crystal & case & method & remark & result \\
\hline
amorphous Ga-Zn mixed oxide with a molar Ga-to-Zn ratio of 2:1 & Zn atom (bonded to 5 O and 1 H; to 5 O without the defect; 1.82 Å from the defect) at interstitial H (charge -1; as H on metal; nearest metals Ga at 1.6 Å, Zn at 1.8 Å, Ga at 2.9 Å, Ga at 3.2 Å and Zn at 3.2 Å) & DFT (r2SCAN) & such values missed their lab check; a learned potential made the glass; usually not the lowest form at this charge & C_Q(⁶⁷Zn) -21.7 MHz; EFG asymmetry parameter η 0.43 \\
amorphous In-Zn mixed oxide with a molar In-to-Zn ratio of 1:5 & Zn atom (bonded to 5 O; 3.46 Å from the defect) at interstitial H (charge -1; as H on metal; nearest metals Zn at 1.7 Å, Zn at 1.7 Å, Zn at 1.7 Å, Zn at 3.3 Å and Zn at 3.4 Å) & LAK on r2SCAN geometries & such values missed their lab check; a learned potential made the glass; usually not the lowest form at this charge & C_Q(⁶⁷Zn) -13.4 MHz \\
amorphous 2:1:3 indium-gallium-zinc oxide & Zn atom (bonded to 4 O; 3.48 Å from the defect) at an O vacancy holding one H (charge +1; as H on metal; the missing O was bonded to 1 In, 1 Ga and 2 Zn; nearest metals Zn at 1.8 Å, Zn at 1.9 Å, In at 2.2 Å, Ga at 2.3 Å and Zn at 3.4 Å) & HSE06 on r2SCAN geometries & such values missed their lab check; a learned potential made the glass & C_Q(⁶⁷Zn) 16.8 MHz \\
amorphous Ga-Zn mixed oxide with a molar Ga-to-Zn ratio of 1:2 & Zn atom (with a share of the trapped electrons; neighbours O at 1.86 and 1.99 Å; nearest metal Ga at 2.37 Å; 1.39 Å from the defect) at an O vacancy (charge 0; the missing O was bonded to 1 Ga and 3 Zn; nearest metals Zn at 1.4 Å, Ga at 1.7 Å, Zn at 2.5 Å, Zn at 2.7 Å and Zn at 2.8 Å) & DFT (r2SCAN) & such values missed their lab check; a learned potential made the glass & C_Q(⁶⁷Zn) 48.5 MHz; EFG asymmetry parameter η 0.65 \\
amorphous 1:1:2 indium-gallium-zinc oxide & Zn atom (bonded to 4 O; 3.83 Å from the defect) at an O vacancy holding one H (charge +1; as H on metal; the missing O was bonded to 1 In and 2 Zn; nearest metals Zn at 1.9 Å, Zn at 1.9 Å, In at 2.8 Å, Ga at 3.2 Å and Ga at 3.4 Å) & DFT (r2SCAN) & such values missed their lab check; a learned potential made the glass & C_Q(⁶⁷Zn) 48.5 MHz; EFG asymmetry parameter η 0.17 \\
amorphous In-Zn mixed oxide with a molar In-to-Zn ratio of 1:3 & Zn atom (neighbours O at 1.95, 1.97 and 1.97 Å; H at 1.70 Å; nearest metal Zn at 2.66 Å; 1.7 Å from the defect) at an O vacancy with one H 2.4 Å away (charge -1; as H on metal; the missing O was bonded to 1 In and 3 Zn; the metals nearest to the vacant site are In at 1.7 Å, Zn at 1.8 Å, Zn at 2.0 Å, Zn at 2.3 Å and In at 3.3 Å) & LAK on r2SCAN geometries & such values missed their lab check; a learned potential made the glass; it may ionize in a larger cell; metals trap two of the electrons, and in HSE06 such forms are almost never as stable as charge +1; the sign means little, as η is near 1 & C_Q(⁶⁷Zn) -14.1 MHz; EFG asymmetry parameter η 0.88 \\
amorphous Ga-Zn mixed oxide with a molar Ga-to-Zn ratio of 1:1 & Zn atom (bonded to 4 O; 3.73 Å from the defect) at interstitial H (charge -1; as H on metal; nearest metals Zn at 1.6 Å, Ga at 2.1 Å, Ga at 2.4 Å, Zn at 3.0 Å and Zn at 3.1 Å) & HSE06 on r2SCAN geometries & such values missed their lab check; a learned potential made the glass; usually not the lowest form at this charge; the sign means little, as η is near 1 & C_Q(⁶⁷Zn) -31.6 MHz \\
amorphous In-Zn mixed oxide with a molar In-to-Zn ratio of 1:2 & Zn atom (bonded to 4 O; 3.44 Å from the defect) at interstitial H (charge -1; as a hydroxyl; nearest metals Zn at 2.3 Å, Zn at 2.4 Å, In at 2.8 Å, Zn at 3.0 Å and In at 3.0 Å) & DFT (r2SCAN) & such values missed their lab check; a learned potential made the glass; it may ionize in a larger cell; metals trap two of the electrons, and in HSE06 such forms are almost never as stable as charge +1 & C_Q(⁶⁷Zn) 23.4 MHz; EFG asymmetry parameter η 0.85 \\
amorphous Ga-Zn mixed oxide with a molar Ga-to-Zn ratio of 1:5 & Zn atom (bonded to 4 O; 3.68 Å from the defect) at an O vacancy holding one H (charge +1; as H on metal; the missing O was bonded to 1 Ga and 3 Zn; nearest metals Zn at 1.7 Å, Zn at 2.1 Å, Zn at 2.2 Å, Ga at 3.0 Å and Zn at 3.4 Å) & LAK on r2SCAN geometries & such values missed their lab check; a learned potential made the glass; the sign means little, as η is near 1 & C_Q(⁶⁷Zn) -17.4 MHz \\
amorphous In-Zn oxide (In:Zn = 2:1) & Zn atom (bonded to 4 O at 1.97 to 2.09 Å), defect-free, quenched sample 3 & r2SCAN with semicore states & such values missed their lab check; a learned potential made the glass; the sign means little, as η is near 1 & C_Q(⁶⁷Zn) 22.3 MHz \\
amorphous 1:3:6 indium-gallium-zinc oxide & Zn atom (bonded to 4 O at 1.90 to 2.12 Å), quenched sample no. 7, free of defects & r2SCAN with semicore states & such values missed their lab check; a learned potential made the glass; the sign means little, as η is near 1 & C_Q(⁶⁷Zn) -24.2 MHz \\
amorphous In-Zn mixed oxide with a molar In-to-Zn ratio of 1:1 & Zn atom (bonded to 4 O at 1.98 to 2.08 Å), quenched sample no. 5, free of defects & r2SCAN with semicore states & such values missed their lab check; a learned potential made the glass; the sign means little, as η is near 1 & C_Q(⁶⁷Zn) 16.9 MHz \\
amorphous InGaZnO$_4$ & Zn atom (with a share of the trapped electrons; neighbours O at 2.01, 2.09, 2.30 and 2.31 Å; nearest metal Ga at 2.40 Å; 1.72 Å from the defect) at an O vacancy holding one H (charge -1; as H on metal; the missing O was bonded to 1 In, 1 Ga and 1 Zn; nearest metals Ga at 1.7 Å, Zn at 1.7 Å, In at 2.4 Å, Ga at 2.6 Å and In at 2.9 Å) & LAK on r2SCAN geometries & such values missed their lab check; a learned potential made the glass; it may ionize in a larger cell; metals trap two of the electrons, and in HSE06 such forms are almost never as stable as charge +1 & C_Q(⁶⁷Zn) 17.6 MHz; EFG asymmetry parameter η 0.40 \\
amorphous 5:1:6 indium-gallium-zinc oxide & Zn atom (neighbours O at 1.95, 1.97 and 2.04 Å; H at 1.61 Å; nearest metal Zn at 2.80 Å; 1.61 Å from the defect) at an O vacancy holding two H (charge 0; as two H on metals; the missing O was bonded to 1 In and 2 Zn; nearest metals Zn at 1.9 Å, In at 2.1 Å, Zn at 2.1 Å, Zn at 2.8 Å and Zn at 3.0 Å) & HSE06 on r2SCAN geometries & such values missed their lab check; a learned potential made the glass; includes a lasting rearrangement of the glass; the sign means little, as η is near 1 & C_Q(⁶⁷Zn) -16.1 MHz; EFG asymmetry parameter η 0.94 \\
amorphous 1:1:4 indium-gallium-zinc oxide & Zn atom (bonded to 4 O; 3.38 Å from the defect) at an O vacancy with one H 3.4 Å away (charge -1; as H on metal; the missing O was bonded to 1 Ga and 2 Zn; the metals nearest to the vacant site are Zn at 1.6 Å, Zn at 1.7 Å, Zn at 2.1 Å, Zn at 2.2 Å and Zn at 3.3 Å) & HSE06 on r2SCAN geometries & such values missed their lab check; a learned potential made the glass; it may ionize in a larger cell; metals trap two of the electrons, and in HSE06 such forms are almost never as stable as charge +1; includes a lasting rearrangement of the glass & C_Q(⁶⁷Zn) 18.6 MHz \\